First-principles data

1. Cs₂As₄O₇ (space group C2), metal: Li: r2SCAN meta-GGA onset voltage of reduction relative to lithium 2.75 V, Li capacity of the first reduction step 30 mAh/g
2. TbErCl₆ (space group P-3), metal: Li: r2SCAN meta-GGA onset voltage of reduction relative to lithium 0.74 V, Li capacity of the first reduction step 75 mAh/g
3. potassium hexachloroplumbate (space group P2₁/c), metal: Li: r²SCAN+rVV10 onset voltage of reduction relative to lithium 3.87 V, Li capacity of the first reduction step 108 mAh/g
4. lithium aluminate (space group C2/m), metal: Li: r2SCAN meta-GGA onset voltage of reduction relative to lithium 0.16 V, Li capacity of the first reduction step 915 mAh/g, oxidation potential vs. Li metal 3.52 V, theoretical Li capacity of the first oxidation plateau 325 mAh/g
5. Cd₄OF₆ (space group P4₂/nmc), metal: Li: r2SCAN meta-GGA onset voltage of reduction relative to lithium 2.59 V, Li capacity of the first reduction step 277 mAh/g